Computed values

tetragonal Np2Pt2In (100) (space group P4/mbm, no. 127), thickness t = 11.4 Å | LDA | density of states within about 0.2 eV of the Fermi level: 3.462 states/eV per atom | spin polarisation near the Fermi level: 83.74 % | largest spin moment on one atom: 3.891 μB